r²SCAN gives Fe4 Ti1 V3 (space group P4/mmm) a ⟨ε_2^inter⟩ (800–2500 nm) of 30. r²SCAN+rVV10 predicts that Br2 Cl1 Rb1 Sr1 (space group Cmcm) has a c-axis hole effective mass of 2.1 m₀, a hole effective mass along [010] of 4.3 m₀ and an effective mass of holes in the a direction of 4.5 m₀. r²SCAN predicts that Mn2 Rh3 Si1 (space group Cmmm) has an avg. Bader charge (Mn) of 0.83 e, an avg. Bader charge (Rh) of -0.80 e and an avg. Bader charge (Si) of 0.73 e. r²SCAN+rVV10 gives rhombohedral Pb3(PO4)2 an avg. Bader charge (Pb) of 1.53 e, an avg. Bader charge (P) of 3.85 e and an avg. Bader charge (O) of -1.54 e.